Computed values

Crystal; System; Method; Remark; Cu 2p3/2 core-level binding energy relative to EF (calibrated against one experimental peak) [eV]; Cu 2p3/2 CLS relative to the substrate component [eV]
pristine Cu(100); "surface Cu atom (bonded to 8 Cu, and to Ti of the adsorbate; level with the adsorbate-free surface's top heavy atom; one of 3 alike) beside the adsorbed product of the step Ti(NMe2)4 → Ti(NMe2)3* + NMe2*, coverage 0.99 per nm²"; PBEsol ΔSCF on r2SCAN+rVV10 geometries; "its lab check passed, but had no case like this; the product may have lower forms"; 932.65; -0.16